First-principles data

* FeSb3 (Im-3): DFT (r2SCAN) pressure coefficient of the highest zone-center phonon frequency 7.23 cm⁻¹ per GPa, mode Grüneisen parameter of the highest-frequency zone-center phonon 1.96, pressure-induced shift rate of the highest-frequency Raman peak 4.17 cm⁻¹ per GPa, smallest zone-centre mode Grüneisen parameter γ_i (ω > 50 cm⁻¹) 0.44, hydrostatic bulk modulus 71 GPa, highest Γ-point phonon frequency without LO–TO splitting 263 1/cm
* MnWO4 (P2/c): r2SCAN+U+rVV10 pressure coefficient of the highest zone-center phonon frequency 2.09 cm⁻¹ per GPa, mode Grüneisen parameter of the highest-frequency zone-center phonon 0.34, pressure-induced shift rate of the highest-frequency Raman peak 2.09 cm⁻¹ per GPa, smallest zone-centre mode Grüneisen parameter γ_i (ω > 50 cm⁻¹) -0.40, hydrostatic bulk modulus 144 GPa, highest Γ-point phonon frequency without LO–TO splitting 873 1/cm [measured: highest zone-centre phonon 885 cm⁻¹ (wolframite, highest Raman-active mode (Ag); infrared modes not listed, Raman spectroscopy)]